DFT results

1. simulated Ga2AsSb: VASP (mBJ) log10 of the direct electron Auger coefficient Cn -30.73 cm⁶/s, log10 of the direct hole Auger coefficient Cp -27.94 cm⁶/s, height of the lowest X or L valley 0.0842 eV
2. GaSb at +0.3% strain: golden rule with model ε(q) on k·p from HSE with spin-orbit coupling, exact exchange interpolated by composition log10 of the direct electron Auger coefficient Cn -30.42 cm⁶/s, log10 of the direct hole Auger coefficient Cp -28.57 cm⁶/s